DFT results

Cs3Ag3Bi2 [I-43m, #217] by DFT-r2SCAN => formation energy from the elements -0.20 eV atom⁻¹
Zr2Nb4Fe7 [R-3m, #166] by DFT-r2SCAN => formation energy from the elements -0.09 eV atom⁻¹
GdNbSiN4 [C2/c] by DFT-r2SCAN => formation energy from the elements -1.35 eV atom⁻¹
Sb3Te5 [P2/c, #13] by r2SCAN+rVV10 => formation energy from the elements -0.11 eV atom⁻¹
Co2IrSn [R-3m, #166] by DFT-r2SCAN => formation energy from the elements -0.08 eV atom⁻¹
GaB [P1, #1] by DFT-r2SCAN => formation energy from the elements 0.07 eV atom⁻¹
Co2ZnGe [P-6m2, #187] by DFT-r2SCAN => formation energy from the elements 0.12 eV atom⁻¹
Gd4O5 [P-3m1, #164] by DFT-r2SCAN => formation energy from the elements -3.41 eV atom⁻¹
Ho2Mn2Fe2Ge2CN [C2/m, #12] by DFT-r2SCAN => formation energy from the elements -0.62 eV atom⁻¹
Co2Be [I4/mcm, #140] by DFT-r2SCAN => formation energy from the elements -0.07 eV atom⁻¹
chromium(II) telluride (CrTe) [P6_3/mmc, #194] by DFT-r2SCAN => formation energy from the elements -0.36 eV atom⁻¹
Co2GaB [C2/c, #15] by DFT-r2SCAN => formation energy from the elements -0.18 eV atom⁻¹
VZn [Cmmm] by DFT-r2SCAN => formation energy from the elements -0.07 eV atom⁻¹
AgGaSiO5 [P4/nmm, #129] by DFT-r2SCAN => formation energy from the elements -1.52 eV atom⁻¹
Sc2GaTiO6 [P6_3/mmc, #194] by r2SCAN+U => formation energy from the elements -3.07 eV atom⁻¹
Mn4Ni2Pt2B [P4/mmm] by DFT-r2SCAN => formation energy from the elements -0.32 eV atom⁻¹
Li2AgF6 [P-1] by DFT-r2SCAN => formation energy from the elements -1.91 eV atom⁻¹
B2H2F8 [C2/m] by r2SCAN+rVV10 => formation energy from the elements -2.51 eV atom⁻¹
ZnMn2SiS5 [C2, #5] by r2SCAN+rVV10 => formation energy from the elements -0.95 eV atom⁻¹
Ga5C4 [C2, #5] by DFT-r2SCAN => formation energy from the elements 0.04 eV atom⁻¹
Ru2VO5 [P2/c, #13] by r2SCAN+U => formation energy from the elements -1.56 eV atom⁻¹
Lu8Cu4Mn3FeO20 [Pm, #6] by r2SCAN+U => formation energy from the elements -2.83 eV atom⁻¹
iron(III) titanate (Fe2TiO5) [Pm, #6] by r2SCAN+U => formation energy from the elements -2.15 eV atom⁻¹ [measured: Fe2TiO5 (pseudobrookite, Cmcm): formation enthalpy -1753.5 kJ/mol (298 K)]
V16Zn3Sn5 [P4/mmm, #123] by DFT-r2SCAN => formation energy from the elements -0.07 eV atom⁻¹